Simulation summary

1. quartz (SiO₂) [P3₂21], Ge–H defect pair (Ge_Si–Hᵢ), charge +1, C1 symmetry, local vibrational mode: the highest of 2, mainly a stretch of O-H: HSE06 at r²SCAN's lattice (remark: rough, as the stretch pulls hard on its neighbours) harmonic wavenumber (72-site cell, one k-point) 3455 cm-1